First-principles data

## Sc7Ge2Te2 (Imm2), (010) surface, 20.6 Å thick film
GGA-PBEsol results
surface formation energy: 1.5 J m-2

## Al5PtRh4 (P4/mmm), (110) surface, 8.3 Å thick film
PET-OMat-S (machine-learned potential) results
surface formation energy: 1.6 J m-2

## Cu2SiO3 (Cmc2_1), (110) surface, 4.7 Å thick film
r²SCAN results
surface formation energy: 0.6 J m-2

## zinc(II) oxide (ZnO) (Pnma), (100) surface, 19.8 Å thick film
HSE results
surface formation energy: 0.7 J m-2

## ScTiIrNi (F-43m), (110) surface, 4.4 Å film
HSE results
remark: doubtful: it includes the strain energy of another functional's geometry
surface formation energy: 1.5 J m-2

## RhFe2Ti (F-43m), (110) surface, 4.2 Å thick film
GGA-PBEsol results
remark: doubtful
surface formation energy: 2.4 J m-2

## SnPbSTe (P2_1/m), (010) surface, 6.5 Å thick film
LDA results
remark: doubtful: it includes the strain energy of another functional's geometry
surface formation energy: 0.5 J m-2

## C3A (Ca3Al2O6) (I4/mmm), (101) surface, 10.8 Å thick film
LDA results
remark: doubtful: it includes the strain energy of another functional's geometry
surface formation energy: 1.2 J m-2

## W2Fe3P (P63/mmc), (10-10) surface, 12.3 Å film
HSE results
remark: doubtful: it includes the strain energy of another functional's geometry
surface formation energy: 2.9 J m-2

## Hf3Zr2C2N3 (I4mm), (110) surface, 4.6 Å film
SOGGA results
remark: doubtful: it includes the strain energy of another functional's geometry
surface formation energy: 2.0 J m-2

## BiCaS2Br (C2/m), (100) surface, 13.2 Å thick film
PET-MAD-S 1.6+D3(BJ) (machine-learned potential) results
surface formation energy: 0.5 J m-2

## Al3ZnPt4 (I4/mmm), (100) surface, 8.0 Å thick film
r²SCAN results
surface formation energy: 1.5 J m-2